First-principles data

Task: estimate the HSE06 ΔSCF on r2SCAN geometries result for the F_i–Ge_Zr center in monoclinic ZrO2 (#14) (charge -1, on the O site with 3 Zr at 2.05 to 2.16 Å, atom: O with 1 Ge at 1.83 Å and 3 Zr at 2.26 to 2.44 Å, 1.8 Å from the defect) (remark: such values missed their lab check).
Answer: ΔEB(O 1s) relative to the same site in the perfect lattice 0.55 eV and O 1s core-level shift with respect to the site-averaged pristine bulk value 0.80 eV

Task: estimate the r2SCAN ΔSCF result for Si on In's site next to a vacancy of In in bixbyite In2O3 (Ia-3) (charge -2, on the In site with 6 O at 2.18 Å and the In site with 6 O at 2.13 to 2.23 Å, atom: O with 1 Si at 1.63 Å and 2 In at 2.13 to 2.41 Å, 1.6 Å from the defect) (remark: such values missed their lab check).
Answer: EB(O 1s) − EB(O 1s, perfect crystal) -0.22 eV, initial-state O 1s binding-energy shift with respect to the pristine crystal -0.91 eV and final-state term of the O 1s CLS (referenced to the defect-free bulk) 0.69 eV

Q: What does r2SCAN ΔSCF give for a Vac_O center in antiferrodistortive SrTiO3 (charge +2, on the O site with 2 Ti at 1.96 Å and 4 Sr at 2.76 Å, atom: O with 2 Ti at 1.93 to 2.00 Å and 4 Sr at 2.67 to 2.98 Å, 2.6 Å from the defect) (remark: such values missed their lab check)?
A: The ΔEB(O 1s) relative to the same site in the perfect lattice is 0.12 eV, the O 1s core-level shift with respect to the site-averaged pristine bulk value is 0.12 eV, the O 1s BE shift due to initial-state effects, relative to the same lattice site in the pristine bulk is 0.14 eV and the screening contribution to the O 1s binding-energy shift with respect to the corresponding site in the pristine crystal is -0.02 eV.

Task: estimate the r2SCAN ΔSCF result for an O atom (bonded to 3 Hf at 2.13 to 2.18 Å and 1 La at 3.04 Å; bonded to the added La; 4.8 Å into the amorphous HfO2 from the electrode's outer plane) at La on Hf's site (2.9 Å into the amorphous HfO2 from the electrode's outer plane) in a stack of TiN(001)/a-HfO2/TiN(001) stack with 5.2 extra O atoms per nm² (remark: atoms' shifts narrowly missed their lab check; one small model of the interface; the stack has a lower, rebuilt form; includes a wider rearrangement of the stack; atoms move off their sites).
Answer: ΔEB(O 1s) relative to the same atom in the defect-free system 0.63 eV

Task: estimate the LAK ΔSCF on r2SCAN geometries result for the O atom (of those within 4 Å) whose 1s level changes most at interstitial H (charge -1) in a-GaZnO (Ga:Zn = 2:1) (remark: not checked against measurements; a learned potential made the glass; without the cell's charged background, about 0.2 eV higher per unit of positive charge; most sites include a lasting rearrangement of the glass; most sites probably have a lower form).
Answer: mean shift in O 1s core-electron binding energy (ΔCEBE) across 6 sites, measured from the oxygen average in the defect-free film -0.28 eV, O 1s core-level shift (CLS) from the mean O 1s BE of the defect-free film, minimum across 6 sites -1.10 eV and ΔBE(O 1s) relative to the O mean in the defect-free film (max of 6 sites) 0.33 eV

Q: What does r2SCAN ΔSCF give for the Zn_Sn–N_O center in cassiterite (SnO2) (charge +3, atom: O with 1 N at 1.28 Å and 2 Sn at 2.35 to 2.40 Å, 1.3 Å from the defect) (remark: such values missed their lab check; less sure, as charge may have moved towards the hole)?
A: The EB(O 1s) − EB(O 1s, perfect crystal) is 3.70 eV and the final-state term of the O 1s CLS (referenced to the defect-free bulk) is -0.05 eV.

Q: What does HSE06 ΔSCF on r2SCAN+rVV10 geometries give for an O atom (bonded to H and C; donating an H bond to F, donating an H bond to O) of intact adsorbed hexafluoroacetylacetone (enol) on fluorinated m-HfO2(-111) slab with 18.3 F atoms per nm² of surface (coverage = 0.76/nm2) (remark: not checked against measurements; the surface is metastable, as it has a lower form; a bond of the surface opens)?
A: The core-level O 1s binding-energy shift (relative to O bonded to H and C in gaseous Hhfac) is 0.17 eV.

Q: What does HSE06 ΔSCF on r2SCAN geometries give for an O atom (neighbours Zn at 1.95 Å (which has 4 O), Zn at 2.02 Å (4 O), In at 2.10 Å (6 O), In at 2.19 Å (4 O); 3.03 Å from the defect) at interstitial H (charge -1; as H on metal; nearest metals Zn at 1.7 Å, In at 1.9 Å, Zn at 2.7 Å, Ga at 2.9 Å and Zn at 3.4 Å) in amorphous 1:1:2 indium-gallium-zinc oxide (remark: not checked against measurements; a learned potential made the glass; usually not the lowest form at this charge; includes a lasting rearrangement of the glass; without the cell's charged background, about 0.2 eV higher per unit of positive charge)?
A: The oxygen 1s core-level binding energy minus its mean value in the film without defects is -0.35 eV.

Task: estimate the r2SCAN ΔSCF on r2SCAN+rVV10 geometries result for an O atom (in ClMoO2; bonded to Mo, and to Ir of the surface; one of 2 alike) of the adsorbed product of the step MoO2Cl2 → MoO2Cl* + Cl* on bare Ir(111) (coverage 0.98 per nm²) (remark: not checked against measurements; the product may have lower forms).
Answer: O 1s BE shift (after adding the work function of the surface without adsorbates, reference: O attached to Mo in MoO2Cl2 vapor) -2.76 eV, O 1s XPS shift due to initial-state effects, relative to Mo-bound O in MoO2Cl2 vapor, after adding the work function of the surface without adsorbate 0.22 eV and core-hole screening part of the O 1s CLS relative to O bonded to Mo in an isolated MoO2Cl2 molecule, with the pre-adsorption surface work function added to the binding energy -2.98 eV

Q: What does HSE06 ΔSCF on r2SCAN geometries give for an O atom (of a hydroxyl; neighbours Zn at 1.96 Å (which has 4 O), Zn at 2.01 Å (4 O), In at 2.36 Å (5 O); H at 0.980 Å; 0.98 Å from the defect) at interstitial H (charge +1; as a hydroxyl; nearest metals Zn at 2.3 Å, Zn at 2.4 Å, Zn at 2.5 Å, Zn at 2.6 Å and In at 2.7 Å) in amorphous 1:1:4 indium-gallium-zinc oxide (remark: a learned potential made the glass; without the cell's charged background, about 0.2 eV higher per unit of positive charge)?
A: The oxygen 1s core-level binding energy minus its mean value in the film without defects is 1.99 eV.

Q: What does HSE06 ΔSCF on r2SCAN+rVV10 geometries give for an O atom (in Cl2HHfO; bonded to H and Hf; accepting an H bond from O) of the adsorbed product of the step O-HfCl3* + H2O → O-HfCl2(OH)* + HCl (earlier: HfCl4 binds at O-H and loses Cl as HCl) on low-cristobalite SiO2 (101) facet terminated by single silanols at 4.9/nm² (coverage = 0.61/nm2) (remark: not checked against measurements; the product may have lower forms)?
A: The XPS chemical shift of O 1s vs. O bonded to 2 H in H2O(g) is -1.86 eV.

Q: What does r2SCAN ΔSCF on HSE06 geometries give for an O atom (bonded to 2 Si at 1.61 to 1.69 Å with an angle of 134°; 3.5 Å from the defect's centre; 0.9 Å into the amorphous SiO2 from the Si/SiO2 interface at the channel's lower face) at a Si dangling bond (backed by three Si) (charge -1; 0.4 Å into the Si from the Si/SiO2 interface at the channel's lower face) in a stack of La-doped HfO2/SiO2 on Si(001) (remark: atoms' shifts narrowly missed their lab check; one small model of the interface)?
A: The ΔEB(O 1s) relative to the same atom in the defect-free system is -0.48 eV.